First-principles data

Q: What does HSE06 give for B2BiLuO6 [No. 2]?
A: The calculated bandgap is 5.57 eV.

Task: estimate the r²SCAN result for Be3Ti5Ta2N9 [R3m].
Answer: crystallographic density D_x 7.29 g cm⁻³, energy above the lowest-energy combination of other phases 40 meV atom⁻¹, cohesive energy (E_coh) 6.53 eV atom⁻¹ and density of states at the Fermi level 0.30 per eV per atom

Task: estimate the r²SCAN result for BeMnF4 [I41/a].
Answer: maximum magnetic moment on an individual atom 4.34 μB, saturation magnetization 0.00 T and ferromagnetic stabilization energy relative to the lowest competing magnetic order -1 meV per magnetic atom

Q: What does PBE give for ErRuSn [Pnma]?
A: The atomic volume is 21.4 Å³/atom.

Task: estimate the r²SCAN+rVV10 result for Pd2S4Si [No. 129].
Answer: E_f -0.48 eV atom⁻¹

Task: estimate the r²SCAN+U result for Br6K4V [No. 229] (remark: the magnetic order is undecided).
Answer: maximum magnetic moment on an individual atom 2.61 μB, saturation magnetization 0.00 T and ferromagnetic stabilization energy relative to the lowest competing magnetic order 0.0 meV per magnetic atom

Task: estimate the r²SCAN result for LaO4U [No. 141].
Answer: calculated E_g (direct) 0.18 eV

Q: What does r²SCAN give for FeIrP [No. 62]?
A: The atomic volume is 13.2 Å³/atom.